Calculations on the (11-20) face of rhombohedral VNbCO [R3m] (film thickness 9.1 Å) with r2SCAN+rVV10 (remark: doubtful: it includes the strain energy of another functional's geometry) yield a surface energy per unit area of 2.7 J m⁻².